First-principles data

When initially unpassivated, dimerized germanium (100) in the buckled p(2×2) structure, after adsorbing 4.7 fluorine atoms per nm² (surface unit cell of 1.28 nm²) is calculated with r2SCAN+rVV10 (remark: from a provisional projection), the ICOHP(F-Ge), mean for added F bonded to 1 Ge is -7.00 eV and the mean F-Ge bond order (ICOBI) for added F bonded to 1 Ge is 0.69.